1. V_Ga near the interface of pseudomorphic Al<sub>0.25</sub>Ga<sub>0.75</sub>N on GaN(0001), 3.5 Å into the Al0.25Ga0.75N from interface 2, the N face, (000-1), of GaN against Al0.25Ga0.75N, at a site bonded to 4 N: r2SCAN (remark: one site in one model; the defect moves or rebonds away from this site; includes a wider rearrangement of the stack; the same calculation in HSE06 missed its lab check) effective U for charge state +3 0.85 eV